First-principles data

C26H16O2 (#14), +3% (010) biaxial strain; r²SCAN+D3(BJ); longest distance from C to its first shell of neighbours 1.446 Å
C3H6N8 (#2), +2% (001) biaxial strain; r²SCAN+D3(BJ); longest distance from C to its first shell of neighbours 1.389 Å; strain normal to the (001) plane -0.997 %
C2H9N11O8 (#15), external pressure of 2 GPa; r²SCAN+D3(BJ); longest distance from C to its first shell of neighbours 1.367 Å; change in volume -6.634 %
C14H16Cu2N8S4 (#2), external pressure of 1 GPa; r²SCAN+D3(BJ); longest distance from C to its first shell of neighbours 1.437 Å; change in volume -5.718 %
C2 N3 Ti8 (#12), external pressure of 12 GPa; DFT-r2SCAN; longest distance from C to its first shell of neighbours 2.098 Å; change in volume -5.409 %
C20H14N4 (#2), external pressure of 6 GPa; HSE06+D3; longest distance from C to its first shell of neighbours 1.427 Å; change in volume -21.91 %
C12H16Cl4N2O6Pt (P-1), at 2 GPa; r²SCAN+D3(BJ); longest distance from C to its first shell of neighbours 1.484 Å; change in volume -9.414 %
C28H14O6 (#14), external pressure of 4 GPa; r²SCAN+D3(BJ); longest distance from C to its first shell of neighbours 1.457 Å; change in volume -14.85 %
SnGe4C (Cm), -1.5% uniaxial strain along [001]; DFT-r2SCAN; longest distance from C to its first shell of neighbours 2.206 Å; mean transverse strain 0.449 %
C30H18 (#14), external pressure of 6 GPa; HSE06+D3; longest distance from C to its first shell of neighbours 1.446 Å; change in volume -19.75 %
C4H8N10O8 (#2), -1.6% (010) biaxial strain; r²SCAN+D3(BJ); longest distance from C to its first shell of neighbours 1.444 Å; strain normal to the (010) plane 1.406 %
C6H8I4Hg2N2 (#2), external pressure of 4 GPa; r²SCAN+D3(BJ); longest distance from C to its first shell of neighbours 1.474 Å; change in volume -18.08 %